First-principles data

Compound, Case, Functional, Remark, Result
single silver atom substituted into the iridium lattice 3.8 Å beneath the (100) face, -, rev-vdW-DF2, "this method missed its lab check on pure metals; the real surface reconstructs, unlike this one", "substitution energy (Ag taken from solid Ag, Ir returned to solid Ir) 1.38 eV"
substitutional N at the Ti site 3.8 Å below the Si/Ti-terminated Ti5Si3(0001) surface, N relaxes off the site, rev-vdW-DF2, this method missed its lab check on pure metals, "substitution energy (N taken from gaseous NH3 minus 3/2 H2, Ti returned to solid Ti) 3.25 eV"
N_Mo defect 1.1 Å beneath the Si-terminated surface of tetragonal MoSi2(112), N relaxes off the site, BEEF-vdW on rescaled rev-vdW-DF2 geometries, the same calculation in rev-vdW-DF2 missed its lab check on pure metals, "substitution energy (N taken from gaseous NH3 minus 3/2 H2, Mo returned to solid Mo) 3.08 eV; segregation energy (from the like site 5.0 Å deep, negative if this site is favored) -2.14 eV"
single antimony atom substituted into the ruthenium lattice 4.6 Å beneath the (10-10) face, -, r²SCAN+rVV10 on rescaled rev-vdW-DF2 geometries, the same calculation in rev-vdW-DF2 missed its lab check on pure metals, "substitution energy (Sb taken from gaseous SbH3 minus 3/2 H2, Ru returned to solid Ru) -0.44 eV"
single bromine atom substituted into the aluminum lattice 2.4 Å beneath the (111) face, Br relaxes off the site, rev-vdW-DF2, "this method missed its lab check on pure metals; a whole plane shifted sideways, so it may depend on the slab's size", "substitution energy (Br taken from gaseous HBr minus ½ H2, Al returned to solid Al) 1.25 eV; segregation energy (from the like site 4.7 Å deep, negative if this site is favored) -0.43 eV"
magnesium incorporated at one Si lattice site 4.4 Å beneath the Si-terminated (111) surface of TiSi2 (C54), axes a < b < c, BEEF-vdW on rescaled rev-vdW-DF2 geometries, the same calculation in rev-vdW-DF2 missed its lab check on pure metals; the clean surface is partly reconstructed, "substitution energy (Mg taken from solid Mg, Si returned to solid Si) 1.42 eV"
substitutional Ru at the Ir site 0.3 Å below the Al/Ir-terminated IrAl(110) surface, -, rev-vdW-DF2, this method missed its lab check on pure metals, "substitution energy (Ru taken from solid Ru, Ir returned to solid Ir) 0.75 eV; segregation energy (from the like site 4.4 Å deep, negative if this site is favored) 0.58 eV"
Ir on W's site in amorphous Ni55W45, mean over sites, DFT (r2SCAN), not checked against measurements; a learned potential made the glass; only 1 site gave a value, substitution energy (against bulk Ir and bulk W) -0.31 eV
single tin atom substituted into the rhodium lattice 4.0 Å beneath the (110) face, -, r²SCAN+rVV10 on rescaled rev-vdW-DF2 geometries, the same calculation in rev-vdW-DF2 missed its lab check on pure metals, "substitution energy (Sn taken from solid α-Sn, Rh returned to solid Rh) -0.77 eV"
one chlorine atom incorporated on the aluminum sublattice in the outermost plane of the aluminum-terminated (110) face of Al3Ti, Cl relaxes off the site, RPBE on rescaled rev-vdW-DF2 geometries, the same calculation in rev-vdW-DF2 missed its lab check on pure metals, "substitution energy (Cl taken from gaseous HCl minus ½ H2, Al returned to solid Al) -0.13 eV; segregation energy (from the like site 5.4 Å deep, negative if this site is favored) -2.95 eV"
substitutional As at the Si site 4.9 Å below the Ni/Si-terminated NiSi(111) surface, axes b < a < c, r²SCAN+rVV10 on rescaled rev-vdW-DF2 geometries, the same calculation in rev-vdW-DF2 missed its lab check on pure metals, "substitution energy (As taken from gaseous AsH3 minus 3/2 H2, Si returned to solid Si) 0.04 eV"
Sb in place of one Co atom 4.0 Å below the ferromagnetic Co(0001) surface, -, rev-vdW-DF2, this method missed its lab check on pure metals, "substitution energy (Sb taken from gaseous SbH3 minus 3/2 H2, Co returned to ferromagnetic solid Co) -0.64 eV"
substitutional F on one Si site 5.3 Å below the Si-terminated ZrSi2(021) surface, axes c < a < b, BEEF-vdW on rescaled rev-vdW-DF2 geometries, the same calculation in rev-vdW-DF2 missed its lab check on pure metals, "substitution energy (F taken from gaseous HF minus ½ H2, Si returned to solid Si) 1.72 eV"
one copper atom incorporated on the silicon sublattice in the outermost plane of the silicon-terminated (10-12) face of TaSi2, -, RPBE on rescaled rev-vdW-DF2 geometries, "the same calculation in rev-vdW-DF2 missed its lab check on pure metals; metastable, as a structure with a displaced host atom lies lower", "substitution energy (Cu taken from solid Cu, Si returned to solid Si) 1.58 eV; segregation energy (from the like site 4.2 Å deep, negative if this site is favored) 0.32 eV"
In_Si defect 1.4 Å beneath the Si-terminated MnP-type RhSi(011) surface, "axes b < a < c, In relaxes off the site", RPBE on rescaled rev-vdW-DF2 geometries, the same calculation in rev-vdW-DF2 missed its lab check on pure metals, "substitution energy (In taken from gaseous InH3 minus 3/2 H2, Si returned to solid Si) -0.09 eV; segregation energy (from the like site 4.2 Å deep, negative if this site is favored) -0.52 eV"
Ni in place of one W atom 2.2 Å below the W(110) surface, -, rev-vdW-DF2, this method missed its lab check on pure metals, "substitution energy (Ni taken from ferromagnetic solid Ni, W returned to solid W) 0.94 eV; segregation energy (from the like site 4.4 Å deep, negative if this site is favored) -0.13 eV"
substitutional Ga on one Si site 3.1 Å below the Si-terminated PtSi(011) surface, axes b < a < c, r²SCAN+rVV10 on rescaled rev-vdW-DF2 geometries, the same calculation in rev-vdW-DF2 missed its lab check on pure metals, "substitution energy (Ga taken from gaseous GaH3 minus 3/2 H2, Si returned to solid Si) -1.82 eV; segregation energy (from the like site 5.1 Å deep, negative if this site is favored) 0.05 eV"
single bromine atom substituted into the copper lattice 3.7 Å beneath the (110) face, -, rev-vdW-DF2, this method missed its lab check on pure metals, "substitution energy (Br taken from gaseous HBr minus ½ H2, Cu returned to solid Cu) 2.17 eV"
germanium replacing one silicon atom in the topmost atomic plane of the cobalt/silicon-terminated (100) surface of CoSi, -, BEEF-vdW on rescaled rev-vdW-DF2 geometries, the same calculation in rev-vdW-DF2 missed its lab check on pure metals; the clean slab may be magnetic, "substitution energy (Ge taken from solid Ge, Si returned to solid Si) 0.19 eV"
amorphous Ta50C25N25 with one Ta atom replaced by Cu, mean over sites, DFT (r2SCAN), not checked against measurements; a learned potential made the glass, substitution energy (against bulk Cu and bulk Ta) 1.94 eV
single iodine atom substituted into the tantalum lattice 4.6 Å beneath the (110) face, -, rev-vdW-DF2, this method missed its lab check on pure metals, "substitution energy (I taken from gaseous HI minus ½ H2, Ta returned to solid Ta) 1.66 eV"
Ti_Ni substitutional defect 0.7 Å beneath the Ni-terminated (100) surface of δ-Ni2Si, axes b < a < c, BEEF-vdW on rescaled rev-vdW-DF2 geometries, the same calculation in rev-vdW-DF2 missed its lab check on pure metals; the clean slab may be magnetic; a host atom moved far off its site, "substitution energy (Ti taken from solid Ti, Ni returned to ferromagnetic solid Ni) 0.61 eV"
Ga incorporated at one Si lattice site lying 4.2 Å under the mixed Ru/Si termination of CsCl-type RuSi(110), -, RPBE on rescaled rev-vdW-DF2 geometries, the same calculation in rev-vdW-DF2 missed its lab check on pure metals, "substitution energy (Ga taken from gaseous GaH3 minus 3/2 H2, Si returned to solid Si) -0.61 eV"
amorphous Ta40W35Si25 with one Ta atom replaced by Ir, mean over sites, PBEsol on r²SCAN geometries, not checked against measurements; a learned potential made the glass; only 2 sites gave a value, substitution energy (against bulk Ir and bulk Ta) -0.18 eV
substitutional Cu at the Nb site 1.2 Å below the Si-terminated NbSi2(10-12) surface, -, rev-vdW-DF2, this method missed its lab check on pure metals, "substitution energy (Cu taken from solid Cu, Nb returned to solid Nb) 1.71 eV; segregation energy (from the like site 4.1 Å deep, negative if this site is favored) -1.61 eV"
Y on W's site in amorphous WN, mean over sites, RPBE on r²SCAN geometries, not checked against measurements; a learned potential made the glass, substitution energy (against bulk Y and bulk W) -2.02 eV
Ag-doped Nb(110) (one substitutional Ag in the topmost layer), -, rev-vdW-DF2, this method missed its lab check on pure metals, "substitution energy (Ag taken from solid Ag, Nb returned to solid Nb) -0.10 eV; segregation energy (from the like site 4.6 Å deep, negative if this site is favored) -0.57 eV"
Ta in place of one Al atom 2.3 Å below the Al-terminated θ-CuAl2(001) surface, -, RPBE on rescaled rev-vdW-DF2 geometries, the same calculation in rev-vdW-DF2 missed its lab check on pure metals, "substitution energy (Ta taken from solid Ta, Al returned to solid Al) 0.65 eV; segregation energy (from the like site 4.7 Å deep, negative if this site is favored) 0.20 eV"
substitutional H at the Co site 3.8 Å below the Si-terminated CoSi2(111) surface, "H sits at the side of the vacancy, whose formation is included", rev-vdW-DF2, this method missed its lab check on pure metals; the thin clean slab is slightly more stable with its upper planes slid, "substitution energy (H taken from gaseous ½ H2, Co returned to ferromagnetic solid Co) 2.56 eV"
substitutional B at the Rh site 2.3 Å below the Al/Rh-terminated RhAl(110) surface, B relaxes off the site, BEEF-vdW on rescaled rev-vdW-DF2 geometries, the same calculation in rev-vdW-DF2 missed its lab check on pure metals, "substitution energy (B taken from gaseous BH3 minus 3/2 H2, Rh returned to solid Rh) 2.70 eV; segregation energy (from the like site 4.3 Å deep, negative if this site is favored) -1.00 eV"
amorphous Ti42C17N41 with one Ti atom replaced by Mo, mean over sites, RPBE on r²SCAN geometries, not checked against measurements; a learned potential made the glass, substitution energy (against bulk Mo and bulk Ti) 2.12 eV
substitutional Si at the Ru site 4.2 Å below the Al/Ru-terminated RuAl(110) surface, -, BEEF-vdW on rescaled rev-vdW-DF2 geometries, the same calculation in rev-vdW-DF2 missed its lab check on pure metals, "substitution energy (Si taken from solid Si, Ru returned to solid Ru) 0.80 eV"